Computed values

ZrRh2Cd(331) surface in Fm-3m, cubic by r2SCAN -> surface energy σ 1.92 J/m²
NiPdSi2 in Pmn21, orthorhombic by r2SCAN -> ΔEf -0.44 eV atom⁻¹
Mn3InN(111) surface in Pm-3m, cubic by PBEsol -> E_vac − EF 4.78 eV
Bi12In3CrO28(11-1) surface in P1, triclinic by r2SCAN (remark: may be polar) -> surface energy σ 0.57 J/m²
PbBiVO5 in P-1, triclinic by r2SCAN -> net magnetization 0.00 μB per atom
Na2LiAlF6 in P21/c by r²SCAN+rVV10 -> net magnetization 0.00 μB per atom
Er4Zr3O12 in P-1, Cr on Er's site by the study of a defect in HSE06 (with r²SCAN's lattice and size correction) (remark: 4f levels left out) -> HSE06 donor charge transition level below the conduction band minimum 4.21 eV, defect acceptor charge transition level (CTL) relative to EV from the HSE06 hybrid functional 3.80 eV
VW7Se16 in P-6m2, hexagonal by r²SCAN+rVV10 -> volume 20.5 Å3/atom
In31SbN32 in Pm-3m, cubic by r²SCANh -> volume 12.6 Å3/atom
PrSc15In16O48 in R3, rhombohedral by r²SCANh -> volume 12.2 Å3/atom
NaCrSe2 in R-3m, rhombohedral by HSE06 -> theoretical electronic band gap 1.45 eV
MoPt3Si4 in Pnma, orthorhombic by PBEsol -> net magnetization 0.00 μB per atom
PtC8S4F12(001) surface in P21/c, monoclinic by r²SCAN+D4 -> surface energy σ 0.09 J/m²
Sc2Ti2N3(31-1) surface in C2/m, monoclinic by RPBE -> O adsorption energy (RPBE) -2.64 eV
La2CuS4 in P21/c, (11-1) surface by r2SCAN -> surface energy σ 0.61 J/m²
marcasite-type RuP2 in Pnnm by r2SCAN -> theoretical density 6.19 g/cc, ΔE vs. competing phases -76 meV/atom, cohesive energy 5.05 eV atom⁻¹; vs lab value: density = 6.256 g/cm³ (loellingite, 298 K)